Crystal & Case & Theory & Remark & Saddle-point energy relative to the isolated reactants [eV] & Activation barrier from the adsorbed state [eV] \\
\hline
a-SiO₂ slab with 4.1 surface OH per nm² & reaction O-[C3H9Si]* + Co(iPr-amd)2 → O-Co(iPr-amd)* + [C3H9Si]iPr-amd (Co(iPr-amd)2 = bis(N,N'-diisopropylacetamidinato)cobalt) at a full inhibitor layer of (dimethylamino)trimethylsilane (bound by SiMe3(NMe2) + H* → SiC3H9* + C2H7N; 2.8 per nm²), less one molecule per cell,, 1.45 nm² cell & optB88-vdW//r²SCAN+rVV10 & not checked against measurements; a higher saddle may lie on the way; an unconfirmed saddle; one patch of a glass that a learned potential made; the slab has a lower form & 2.20 & 3.41 \\